Calculated properties

1. SeTa₂ [P4/nmm, no. 129], P substituting for Se, 1-in-8 replacement: r2SCAN+D3(BJ) density of states within about 0.4 eV of the Fermi level 0.482 states/eV per atom
2. Sc5Pd4Si6 [C2/m], Ti substituting for Sc (12-fold site), 1 in 10: r2SCAN+D3(BJ) density of states within about 0.4 eV of the Fermi level 0.300 states/eV per atom
3. As₂GaNi₇ [I4/mmm, no. 139]: SG4 density of states within about 0.4 eV of the Fermi level 0.591 states/eV per atom
4. Al₄CrFe₅ [P4/mmm, no. 123]: OFR2 density of states within about 0.4 eV of the Fermi level 1.019 states/eV per atom, spin polarisation near the Fermi level -21.91 %, largest spin moment on one atom 0.776 μB